Computed values

1. bare TiN(100), tricarbonyl(1,3-cyclohexadiene)ruthenium adsorbed on a full inhibitor layer of ethanol (bound by EtOH → C2H5O* + ½ H2; 6.7 per nm²), 1.78 nm² cell: r2SCAN+rVV10 (remark: not checked against measurements; its electronic state is in doubt) E_ads of the molecule (negative = bound) -0.48 eV
2. clean Cu(111) surface, reaction [C2H3O2]* + Hf(OiPr)4 → OiPr* + [C2H3O2]Hf(OiPr)3* (Hf(OiPr)4 = tetraisopropoxohafnium) at a full inhibitor layer of acetic acid (bound by AcOH → C2H3O2* + ½ H2; 6.7 per nm²), less one molecule per cell,, surface cell area 1.48 nm², p = 10 Pa: transition-state theory on optB88-vdW//r2SCAN+rVV10 (remark: not checked against measurements; an unconfirmed saddle; the product can fall back, so it assumes a further step that takes 1 s; with estimated vibrations) log10 of the site-normalized net reaction rate in s⁻¹ at 150 °C, with competing channels neglected -3.3, log10 of the site-normalized net reaction rate in s⁻¹ at 250 °C, with competing channels neglected -5.7, log10 of the site-normalized net reaction rate in s⁻¹ at 350 °C, with competing channels neglected -7.2
3. amorphous SiO2 with 4.1 OH per nm², carrying the product of O-H* + MoCp2H2 → O-MoH(C5H5)2* + H2, reaction MoH(C5H5)2* + H2 → MoH2(C5H5)2* + H* (with that H on an atom that held the fragment, and then MoC10H12 leaves to the gas), 1.45 nm² cell: optB88-vdW//r2SCAN+rVV10 (remark: not checked against measurements; one patch of a glass that a learned potential made; the precursor's own reaction is doubtful; the slab has a lower form) adsorbed-product state energy with respect to the isolated reactants -0.15 eV, ΔE_rxn (separated reactants → separated products) 1.23 eV, product desorption energy 1.38 eV
4. clean Ru(0001) surface, bis(1-dimethylamino-2-propoxo)nickel adsorbed, A = 1.57 nm² per cell: transition-state theory on optB88-vdW//r2SCAN+rVV10 (remark: not checked against measurements; the adsorbed molecule has a nearly broken bond) activation energy of non-dissociative desorption at 250 °C (Arrhenius) 2.86 eV, log10 of the first-order rate constant for molecular desorption in s⁻¹ at 150 °C -15.6, log10 of the first-order rate constant for molecular desorption in s⁻¹ at 250 °C -9.1, log10 of the first-order rate constant for molecular desorption in s⁻¹ at 350 °C -4.7, log10 of the first-order rate constant for molecular desorption in s⁻¹ at 450 °C -1.5
5. amorphous HfO2 with 6.7 OH/nm², reaction O-H* + GaMe3 → O-GaMe2* + CH4 (GaMe3 = trimethylgallium) at a full inhibitor layer of aniline (bound by aniline + OH* → C6H6N* + H2O; 4.2 per nm²), less one molecule per cell,, surface cell area 1.19 nm², p = 10 Pa: transition-state theory on rev-vdW-DF2//r2SCAN+rVV10 (remark: not checked against measurements; one patch of a glass that a learned potential made; with estimated vibrations) Arrhenius parameter Ea for the rate constant from the adsorbed state at 250 °C 0.50 eV, log10 of the surface reaction rate constant relative to the adsorbed state, k in s⁻¹, T = 250 °C 3.8, base-10 logarithm of the reverse rate coefficient in s⁻¹ at 250 °C -7.3, Ea,des of the gaseous product at 250 °C (Arrhenius) 0.04 eV, log10[k_des(product) (s⁻¹)] at 250 °C 12.3, decadic logarithm of the reaction probability per incident molecule at 250 °C -8.0
6. clean W(110) surface, reaction [C8H18O3P]H* + HfCl4 → [C8H18O3P]HfCl3* + HCl at a full inhibitor layer of octylphosphonic acid (bound by OctPO3H2 → PC8H18O3* + ½ H2; 5.4 per nm²), A = 1.48 nm² per cell: r2SCAN+rVV10 (remark: not checked against measurements; from a constrained structure, not a true saddle) ETS − E(separated reactants) 3.90 eV, activation barrier relative to the adsorbed state 4.37 eV
7. amorphous Si3N4 with 4.3 NH2 and 4.3 NH per nm², reaction [C2H3O2]* + MoCp2H2 → H* + [C2H3O2]MoH(C5H5)2 (MoCp2H2 = bis(cyclopentadienyl)dihydridomolybdenum) at a full inhibitor layer of acetic acid (bound by AcOH + NH2* → C2H3O2* + NH3; 4.3 per nm²), less one molecule per cell,, 1.16 nm² cell, gas at 10 Pa: transition-state theory on r2SCAN+rVV10 (remark: not checked against measurements; a higher saddle may lie on the way; an unconfirmed saddle; its edge-sharing tetrahedra may be unusually reactive; one patch of a glass that a learned potential made; the slab has a lower form; with estimated vibrations) log10 of the site-normalized net reaction rate in s⁻¹ at 150 °C, with competing channels neglected -29.1, log10 of the site-normalized net reaction rate in s⁻¹ at 250 °C, with competing channels neglected -23.9, log10 of the site-normalized net reaction rate in s⁻¹ at 350 °C, with competing channels neglected -20.3